Crystal	Theory	Net Bader charge on the adsorbate [e]	Work function change on adsorption (one adsorbate per 1.16 nm²) [eV]	Highest harmonic wavenumber of the adsorbate [cm-1]
CHCHCCH(O)CH2CH2CC adsorbed on the Rh(100) surface	rev-vdW-DF2	-1.17	-0.90	2987